- α-cristobalite SiO2(101) with 4.9 single silanols per nm², band of the bend of OH bonded to Hf and Si (mixed with the Si-O stretch of OH bonded to Si; bend of OH bonded to Si; 2 modes per cell) at the reacting site before the step Hf-O-H* + Hf(NMe2)4 → Hf-O-Hf(NMe2)3* + HNMe2 (earlier: HfCl4 binds at O-H and loses Cl as HCl, then H2O replaces the grafted group's Cl with OH, releasing HCl (three times)), 1.6 nm² cell: PBEsol (remark: such values missed their lab check in r2SCAN+rVV10) harmonic wavenumber (intensity-weighted mean) 973 cm-1
- antipolar orthorhombic (Pbca) HfO2 doped with 12.5 cat.% Ce, Hf28Ce4O64 SQS supercell, one configuration, matched to the polar phase's (111) plane at +2% biaxial strain, own lowest-energy orientation: HSE06 on r2SCAN+rVV10 geometries (remark: not checked against measurements) calculated band gap (counting any defect levels) 3.8 eV